ordered Cd0.5Hg0.5Te (#8), v_Hg[0] (site 2 of 3), vs. pure elements, 36 atoms/cell by PET-OMat-S (machine-learned potential) => E_f 1.39 eV
HfSnSi2O8 (I-4m2), neutral O vacancy (2-fold site), 36-atom cell, from the pure elements by SevenNet-0+D3(BJ) (machine-learned potential) => E_f 6.02 eV
Ga3PAs2 (#156), v_P[0], vs. pure elements, 24 atoms/cell by PBE+D3(BJ) (remark: doubtful) => E_f 3.01 eV
Al5Ga2As5Sb2 (#160), Sb_As[0] (site 5 of 5), vs. pure elements, 42 atoms/cell by LDA (remark: doubtful: it includes the strain energy of another functional's geometry) => E_f 0.55 eV
AlGa5P3As3 (#6), v_P[0] (site 1 of 3), vs. pure elements, 24 atoms/cell by PBE+D3(BJ) (remark: doubtful: it includes the strain energy of another functional's geometry) => E_f 3.63 eV
Mo6PtAl (Pm-3), neutral Mo vacancy, 32-atom cell, from the pure elements by PBEsol => E_f 3.22 eV
WMo3Se2Te6 (Pmm2), neutral Se vacancy, 24-atom cell, from the pure elements by PET-MAD-S 1.6 (machine-learned potential) (remark: doubtful: it includes the strain energy of another functional's geometry) => E_f 3.00 eV
CrFeCoSi (F-43m), neutral Co vacancy, 32-atom cell, from the pure elements by MACE-MPA-0 (machine-learned potential) => E_f 1.53 eV
Ga5Al2Sb7 (Imm2), neutral Sb vacancy (site 4 of 4), 28-atom cell, from the pure elements by r2SCAN (remark: doubtful: it includes the strain energy of another functional's geometry) => E_f 3.10 eV
WMoSe2Te2 (P3m1), neutral W vacancy, 24-atom cell, from the pure elements by rev-vdW-DF2 (remark: doubtful: it includes the strain energy of another functional's geometry) => E_f 2.73 eV
MoTaS2Se2 (#156), S_Se[0] (next to 3 Ta), vs. pure elements, 24 atoms/cell by PET-MAD-S 1.6 (machine-learned potential) (remark: doubtful: it includes the strain energy of another functional's geometry) => E_f -0.64 eV
ZnHgSSe (#160), v_Hg[0] (site 2 of 4), vs. pure elements, 48 atoms/cell by LDA (remark: doubtful: it includes the strain energy of another functional's geometry) => E_f 2.26 eV
MoN (#194), C_i[0], Mo-rich environment, 32 atoms per supercell by PBE (remark: doubtful: it includes the strain energy of another functional's geometry) => E_f 4.09 eV
Cd6SSe5 (Cm), neutral Cd vacancy (site 2 of 6), 24-atom cell, from the pure elements by PBEsol+D3(BJ) (remark: doubtful: it includes the strain energy of another functional's geometry) => E_f 3.84 eV
Sn2PtS3Se3 (Cm), neutral Se-on-S antisite (site 2 of 3), 36-atom cell, from the pure elements by PBEsol (remark: doubtful: it includes the strain energy of another functional's geometry) => E_f 0.13 eV
skutterudite Os4EuSb12, v_Sb[0], vs. pure elements, 34 atoms/cell by PBE => E_f 2.55 eV
In2Ba4S5Te2 (#127), S_Te[0], vs. pure elements, 26 atoms/cell by PET-OMat-S (machine-learned potential) => E_f -0.26 eV
ordered Zr0.5Ti0.5S2 (#164), v_S[0] (next to 3 Zr), vs. pure elements, 24 atoms/cell by PBE+D3(BJ) => E_f 3.60 eV
NbO2 (I41/a), neutral Nb vacancy, 24-atom cell, Nb-rich by PET-OMat-S (machine-learned potential) => E_f 2.63 eV
WZnO4 (#13), F_i[0], vs. pure elements, 24 atoms/cell by PBE (remark: doubtful: it includes the strain energy of another functional's geometry) => E_f 1.13 eV
Ge2Si (#156), Si_Ge[0] (site 8 of 8), Si-rich environment, 36 atoms per supercell by PBEsol (remark: doubtful: it includes the strain energy of another functional's geometry) => E_f 0.05 eV
Ga2NP (#156), v_P[0] (site 2 of 3), vs. pure elements, 36 atoms/cell by PBE+D3(BJ) (remark: doubtful: it includes the strain energy of another functional's geometry) => E_f 1.68 eV
rock-salt CaSe, Li_i[0], Se-rich environment, 32 atoms per supercell by PBEsol+D3(BJ) (remark: doubtful: it includes the strain energy of another functional's geometry) => E_f 0.60 eV
ordered Sc0.75Al0.25N (#12), v_Sc[0] (site 2 of 3), vs. pure elements, 48 atoms/cell by PBEsol => E_f 9.22 eV